First-principles data

1. Si-I, Sn–F complex (Sn_Si–F_i), charge 0, spin 1/2, about Cs symmetry, nucleus: Si with 4 Si at 2.33 to 2.36 Å, 5.42 Å from the atom with the most spin, mean of 2 alike: PBEsol on HSE06 geometries (remark: this charge is never the stable one; probably depends on the cell's size) ∫(ρ↑ − ρ↓) dV over the atom's Voronoi cell 0.016 electrons
2. monoclinic HfO2 in P21/c, vacancy of Hf, charge -3, spin 1/2, about C1 symmetry, nucleus: Hf with 7 O at 1.95 to 2.28 Å, 4.65 Å from the atom with the most spin: HSE (remark: this charge is never the stable one) ∫(ρ↑ − ρ↓) dV over the atom's Voronoi cell 0.000 electrons